Simulation summary

r2SCAN ΔSCF on r2SCAN+rVV10 geometries gives a surface Ru atom (bonded to 6 Al and 4 Ru, and to S of the adsorbate; 0.1 Å above the adsorbate-free surface's top heavy atom) beside reacted MeSH (split into CH3S (on Ru) and H (on Ru)) on bare, unpassivated (110) RuAl (at a coverage of 1.00/nm²) (remark: its lab check passed, but had no case like this; other products may be lower) a ΔEB(Ru 3d5/2) relative to the substrate line of 0.34 eV, an initial-state term of ΔEB(Ru 3d5/2) relative to the substrate line of 0.39 eV and a final-state contribution to the Ru 3d5/2 core-level shift relative to the substrate peak of -0.05 eV.